{"formula": "B₂NAs", "sg": "R3m", "xc": "PET-OMat-S (machine-learned potential)", "lowest optical phonon at the zone centre (negative if imaginary) [cm⁻¹]": 120.2}
{"formula": "H4NF", "sg": "P-43m", "xc": "HSE06", "lowest optical phonon at the zone centre (negative if imaginary) [cm⁻¹]": 212.6}
{"formula": "Ir₆Zn₃Al₂Ga", "sg": "Immm", "case": "strained +2.4% in shear between [001] and [010]", "xc": "SevenNet-l3i5 (machine-learned potential)", "lowest optical phonon at the zone centre (negative if imaginary) [cm⁻¹]": 78.50}
{"formula": "Cu2MgGeTe4", "sg": "I-4", "xc": "PET-MAD-S 1.6 (machine-learned potential)", "lowest optical phonon at the zone centre (negative if imaginary) [cm⁻¹]": 53.50}
{"formula": "Ba₂CuAu", "sg": "P6₃/mmc", "case": "+1.5% strain along [11̄00], no Poisson relaxation", "xc": "CHGNet 0.3.0 (machine-learned potential)", "lowest optical phonon at the zone centre (negative if imaginary) [cm⁻¹]": 11.16}
{"formula": "La₂GaFeO₆", "sg": "R3̄", "xc": "PET-OMat-S (machine-learned potential)", "remark": "not the ground state", "lowest optical phonon at the zone centre (negative if imaginary) [cm⁻¹]": 25.38}
{"formula": "ZnIn₄As₄S", "sg": "R3m", "case": "keeping the ZnIn₄P₄S lattice", "xc": "PBEsol", "lowest optical phonon at the zone centre (negative if imaginary) [cm⁻¹]": 26.72}
{"formula": "SrCu2Al9", "sg": "P6/mmm", "xc": "PBEsol", "lowest optical phonon at the zone centre (negative if imaginary) [cm⁻¹]": -63.17}
{"formula": "CaAuZn2Si", "sg": "I4mm", "xc": "LDA", "lowest optical phonon at the zone centre (negative if imaginary) [cm⁻¹]": 88.23}
{"formula": "Ag2CdSiSSe3", "sg": "Cm", "case": "-1% biaxial strain in the (001) plane", "xc": "HSE06", "lowest optical phonon at the zone centre (negative if imaginary) [cm⁻¹]": 35.55}
{"formula": "HfTiSi", "sg": "P4/nmm", "case": "+2.4% strain along [110], no Poisson relaxation", "xc": "HISS", "lowest optical phonon at the zone centre (negative if imaginary) [cm⁻¹]": 105.8}
{"formula": "Ca₂SnSe₂S", "sg": "Imm2", "xc": "r²SCAN", "lowest optical phonon at the zone centre (negative if imaginary) [cm⁻¹]": 10.20, "mean electronic relative permittivity": 8.926, "long-wavelength refractive index (mean over directions)": 2.988}
{"formula": "YLu₂F₃Br₆", "sg": "C2/m", "case": "+1% strain along [001], no Poisson relaxation", "xc": "HSE06+D3(BJ)", "lowest optical phonon at the zone centre (negative if imaginary) [cm⁻¹]": 40.44}
{"formula": "Al4PAs3", "sg": "P3m1", "xc": "PET-OMat-S (machine-learned potential)", "lowest optical phonon at the zone centre (negative if imaginary) [cm⁻¹]": 60.19, "mean lattice thermal conductivity at 300 K [W/(m K)]": 42.89, "lattice thermal conductivity across the c axis at 300 K [W/(m K)]": 48.76, "lattice thermal conductivity along the c axis at 300 K [W/(m K)]": 31.15, "mean lattice thermal conductivity at 300 K with a single isotope of each element [W/(m K)]": 42.89}
{"formula": "BaPdCuAl", "sg": "R3m", "xc": "PBEsol", "lowest optical phonon at the zone centre (negative if imaginary) [cm⁻¹]": 46.97}
{"formula": "CaLa₂Se₄", "sg": "Fd3̄m", "case": "keeping the SrLa₂Se₄ lattice", "xc": "r²SCAN", "lowest optical phonon at the zone centre (negative if imaginary) [cm⁻¹]": 39.13, "mean electronic relative permittivity": 4.867, "long-wavelength refractive index (mean over directions)": 2.206, "birefringence (extraordinary less ordinary index)": 0.000}
{"formula": "Sn3Se4Te2", "sg": "P3m1", "case": "at 2 GPa", "xc": "rVV10", "remark": "doubtful: it relaxed to a cell whose proportions differ from the given one's by over 8%", "lowest optical phonon at the zone centre (negative if imaginary) [cm⁻¹]": 19.67}
{"formula": "IrNiSi₂", "sg": "Pmn2₁", "xc": "PBEsol", "lowest optical phonon at the zone centre (negative if imaginary) [cm⁻¹]": 101.2}
{"formula": "L12 TiPd₃", "sg": "Pm3̄m", "case": "+0.75% biaxial strain parallel to (111)", "xc": "PBEsol", "lowest optical phonon at the zone centre (negative if imaginary) [cm⁻¹]": 137.9}
{"formula": "TaN", "sg": "P-62m", "case": "+0.8% biaxial strain in the (0001) plane", "xc": "PBEsol", "lowest optical phonon at the zone centre (negative if imaginary) [cm⁻¹]": 146.6}
{"formula": "La₂PdCuGe₂", "sg": "P6̄m2", "case": "under 6 GPa pressure", "xc": "r²SCAN", "lowest optical phonon at the zone centre (negative if imaginary) [cm⁻¹]": 19.65}
{"formula": "LaGe₅", "sg": "Immm", "case": "+1.5% biaxial strain parallel to (100)", "xc": "PET-OMat-S (machine-learned potential)", "lowest optical phonon at the zone centre (negative if imaginary) [cm⁻¹]": 55.77}
{"formula": "Ti₆ZnSn₂", "sg": "P6̄2m", "xc": "PBEsol", "lowest optical phonon at the zone centre (negative if imaginary) [cm⁻¹]": 103.5, "resistivity from phonons at 300 K (in the basal plane) [μΩ cm]": 203.1, "resistivity from phonons at 300 K (along c) [μΩ cm]": 31.32, "electron-phonon coupling constant λ": 0.387, "electrons' mean free path at 300 K [nm]": 2.389}
{"formula": "Zr₃W₂", "sg": "I4/mmm", "case": "keeping the Ta₃W₂ lattice", "xc": "r²SCAN", "lowest optical phonon at the zone centre (negative if imaginary) [cm⁻¹]": 69.47}